formula & symmetry & theory & shortest center-to-vertex distance in the Ti coordination polyhedron [Å] & distance from Ti to its farthest first-shell neighbor [Å] \\
\hline
Ca₂MnO₈Ti₂ & No. 12 & DFT (PBEsol) & 1.897 & 2.080 \\